DFT (r2SCAN) predicts that Zr5FePb3 [P63/mcm] has a Zr 4d PDOS at E<sub>F</sub> (states/eV/Zr atom) of 0.90, a Fe 3d PDOS at E<sub>F</sub> (states/eV/Fe atom) of 0.39, a Pb 6s PDOS at E<sub>F</sub> (states/eV/Pb atom) of 0.007 and a Pb 6p PDOS at E<sub>F</sub> (states/eV/Pb atom) of 0.12.
DFT (r2SCAN) gives NiCu<sub>4</sub>Zn<sub>5</sub> [P4/mmm, #123] a volumetric mass density of 8.66 g/cm³.
DFT (r2SCAN) predicts that Rb<sub>3</sub>ZrF<sub>8</sub> [I-42m, #121] has a saturation magnetisation μ_0M_s of 0.054 T and a spin polarization ratio at the Fermi level of -100 %.
r²SCAN+rVV10 shifted to the HSE06 gap gives ordered Sr<sub>0.75</sub>Ca<sub>0.25</sub>Se [P4/mmm, #123] a refractive index extrapolated to infinite wavelength of 2.19, an electronic dielectric constant of 4.81, an index of refraction n for 589 nm light of 2.30, a zero-frequency electronic birefringence Δn(0) of 0.002, a birefringence value (Δn) at λ = 589 nm of 0.002 and an Abbe coefficient of 15.
DFT (r2SCAN) gives AcTiO<sub>3</sub>Cl [C2/m, #12] an energy separation ΔE to the next valence band of 0.03 eV.
r²SCAN+U gives NiTeO<sub>2</sub> [R-3m, #166] a volume per atom of 13 Å³ per atom.
DFT (r2SCAN) predicts that AgCdCs2F6 [I4/mmm] has a volume per atom of 18 Å³ per atom.
DFT (r2SCAN) gives Ca<sub>5</sub>In<sub>4</sub>Sn [P4/mmm, #123] (remark: metallic, and in good metals electrons carry most of the heat) a B/G ratio of 1.79, a longitudinal sound velocity of 3.83 km/s, a transverse elastic wave velocity v<sub>t</sub> of 2.17 km/s, a Debye velocity of 2.41 km/s, a Debye temperature of 236 K and a minimum lattice thermal conductivity of 0.49 W/(m K).